We ran PBEsol on the band of the Hf-O stretch of OH bonded to two Hf (mixed with the antisymmetric Hf-O stretch of O bonded to three Hf and Mo; one mode per cell) at the reacting site after the step O-H* + MoF6 → O-MoF5* + HF on HfO2(-111) (monoclinic, hydroxylated, terminal OH 2.3/nm², bridging OH 2.3/nm²) (1.3 nm² cell) (remark: other bonds also changed, which the equation doesn't show; the product may have lower forms) and found that its average length of the stretching bonds is 2.045 Å.
When the band of the O-H stretch of hydrogen-bonded OH bonded to Ga (one mode per cell) at the reacting site before the step O-ZrCl3* + H2O → O-ZrCl2(OH)* + HCl (earlier: ZrCl4 binds at O-H and loses Cl as HCl) on amorphous InGaZnO4 surface model (OH coverage = 6.9 nm⁻²) (1.2 nm² cell) is calculated with r²SCAN+rVV10 (remark: one small patch, and a learned potential made the glass; other bonds also changed, which the equation doesn't show), the average length of the stretching bonds is 0.970 Å, the Cartesian interatomic force constant along the bond is 46.2 eV/Å² and the hydrogen-bonding distance r(H···O) is 2.07 Å.